Task: estimate the DFT (r2SCAN) result for TiPd9Al2 [P4/mmm].
Answer: mean Ti Bader volume 9.5 Å³, mean Pd Bader volume 16.7 Å³ and mean Al Bader volume 7.5 Å³

Task: estimate the DFT (r2SCAN) result for PbAl4O7 [Pmn21].
Answer: conduction-band effective mass 0.66 mₑ

Q: What does r²SCAN+U give for Sr2GdCu2RuO8 [P4/mbm]?
A: The mean Sr Bader volume is 16.1 Å³, the mean Gd Bader volume is 13.5 Å³, the mean Cu Bader volume is 9.3 Å³, the mean Ru Bader volume is 9.8 Å³ and the mean O Bader volume is 12.0 Å³.

Task: estimate the DFT (r2SCAN) result for Ni6CuAl5 [Immm].
Answer: L* value 72, CIELAB a* 2, colour coordinate b* 8 and chroma (C*ab) 8

Task: estimate the DFT (r2SCAN) result for BaPd2Sn2 [P21/m].
Answer: imaginary part of the interband dielectric function at 0.5 eV 55, imaginary part of the interband dielectric function at 0.75 eV 48, imaginary part of the interband dielectric function at 1 eV 36, imaginary part of the interband dielectric function at 1.25 eV 31, imaginary part of the interband dielectric function at 1.5 eV 22 and imaginary part of the interband dielectric function at 2 eV 11

Q: What does DFT (r2SCAN) give for Y4MgAg2Au [R-3m]?
A: The Y-4d N(EF) per eV per Y atom is 0.97, the Ag-4d N(EF) per eV per Ag atom is 0.062 and the Au-5d N(EF) per eV per Au atom is 0.071.

Q: What does hybrid DFT (HSE06) give for Ba5Bi2O2 [C2/m]?
A: The theoretical band gap is 1.4 eV.

Task: estimate the DFT (r2SCAN) result for YMg4Ni2 [P42/mnm].
Answer: L* value 85, CIELAB a* -5, colour coordinate b* -2 and chroma (C*ab) 6

Task: estimate the DFT (r2SCAN) result for ZrPt12In3 [P4/mmm].
Answer: plasma frequency ωp 3.47 eV, root mean square (RMS) electron velocity on the Fermi surface 3.37 ×10⁵ m/s, product of electrical resistivity ρ and carrier mean free path λ 15.2 ×10⁻¹⁶ Ω m², lowest free-carrier plasma energy 2.94 eV, Drude plasma energy (maximum over directions) 3.71 eV and ρ0λ along the best axis 13.4 ×10⁻¹⁶ Ω m²

Q: What does hybrid DFT (HSE06) give for BiGaSe3 [P21/m]?
A: The theoretical direct band gap is 1.24 eV, the theoretical band gap with SOC is 0.69 eV and the theoretical lowest direct energy gap with spin–orbit effects is 0.93 eV.

Task: estimate the DFT (r2SCAN) result for SrAg6Ga2 [P4/mmm].
Answer: L* value 89, CIELAB a* 0.00, colour coordinate b* 4 and chroma (C*ab) 4

Task: estimate the DFT (r2SCAN) result for KLi4Ag3F12 [Im-3].
Answer: 400–700 nm absorption cross section per volume of a sphere in water in the small-particle limit 2.7 μm²/μm³ and 700–1350 nm absorption cross section per volume of a sphere in water in the small-particle limit 0.22 μm²/μm³

Q: What does DFT (r2SCAN) give for Pd5InGe [P4/mmm]?
A: The electric field gradient Vzz at In is -1.93 ×10²¹ V/m², the asymmetry parameter η of the In EFG tensor is 0.00, the In quadrupolar coupling constant CQ (absolute value) is 36.0 MHz, the highest zero-field quadrupole resonance frequency of the In nuclei is 6.01 MHz, the electric field gradient Vzz at Ge is -0.89 ×10²¹ V/m² and the asymmetry parameter η of the Ge EFG tensor is 0.00.

Task: estimate the DFT (r2SCAN) result for Ba2GaSn3 [Pmm2].
Answer: real part of the dielectric constant at a wavelength of 633 nm 1.5 and optical dielectric constant (imaginary part, 633 nm) 16

Q: What does DFT (r2SCAN) give for CaMnNiP2 [I-4m2]?
A: The avg. Im ε_inter for λ from 800 to 2500 nm is 21.

Q: What does DFT (r2SCAN) give for CaCu3Ge4O12 [Im-3]?
A: The E_hull is 45 meV/atom, the cohesive energy per atom is 4.81 eV atom⁻¹ and the theoretical density is 6.30 g/cm³.